First-principles data

Within DFT (PBEsol), CoRh (Pnma) (on the lattice of CoNi) is found to have a magnetic moment of 0.6 μB per atom.